DFT results

DFT (PBE) gives B substituting for C (site 2 of 5) in SnC (space group R3m) (20% B) a lattice constant a of 3.601 Å, a lattice constant c of 45.07 Å, a mean distance from the doped site to its 4 nearest neighbours of 2.279 Å and a change in volume per atom of 2.665 %.

DFT (PBE) gives a substitutional Pb impurity at the Ga site (Pb_{Ga}) (site 1 of 3) in ordered Ga0.75Al0.25As (space group Cm, no. 8) (site fraction 1/12) a lattice constant a of 15.20 Å, a lattice constant b of 4.108 Å, a lattice constant c of 7.109 Å, a mean distance from the doped site to its 4 nearest neighbours of 2.741 Å and a change in volume per atom of 2.713 %.

As measured, TaPbS2 (P63/mmc) has a = 3.3 Å (hexagonal). DFT (r2SCAN) gives TaPbS2 (space group P63/mmc) a lattice constant a of 3.362 Å and a lattice constant c of 17.87 Å.

DFT (PBEsol) gives Hg substituting for Zn (site 1 of 2) in Cd2Zn2S3Se (space group P3m1) (1 in 8) a lattice constant a of 4.007 Å, a lattice constant c of 13.31 Å, a mean distance from the doped site to its 4 nearest neighbours of 2.553 Å and a change in volume per atom of 1.724 %.

DFT (PBEsol) predicts that a substitutional Ba impurity at the Cs site (Ba_{Cs}) in CsFe2SiAs (space group I4mm, no. 107) (site fraction 1/5) has a lattice constant a of 3.704 Å, a lattice constant c of 14.79 Å, a mean distance from the doped site to its 12 nearest neighbours of 3.575 Å and a change in volume per atom of -2.229 %.

PBE+D3(BJ) gives a substitutional Br impurity at the Se site (Br_{Se}) (site 3 of 3) in NbWSe3Te (space group P3m1, no. 156) (site fraction 1/12) a lattice constant a of 3.393 Å, a lattice constant c of 12.88 Å, a mean distance from the doped site to its 3 nearest neighbours of 2.620 Å and a change in volume per atom of -0.740 %.

DFT (PBE) gives Ge substituting for Si in tetragonal WSi2 (space group I4/mmm) (1 in 18) a lattice constant a of 3.235 Å, a lattice constant c of 7.884 Å, a mean distance from the doped site to its 10 nearest neighbours of 2.659 Å and a change in volume per atom of 0.697 %.

DFT (PBE) gives a substitutional Zr impurity at the Ta site (Zr_{Ta}) in Hf2TaWC3 (space group R3m, no. 160) (site fraction 1/4) a lattice constant a of 3.202 Å, a lattice constant c of 30.84 Å, a mean distance from the doped site to its 6 nearest neighbours of 2.294 Å and a change in volume per atom of 1.147 %.